Bi15CuTi15MoO56 (C2) by hybrid DFT (HSE06) → calculated band gap with spin-orbit coupling 1.73 eV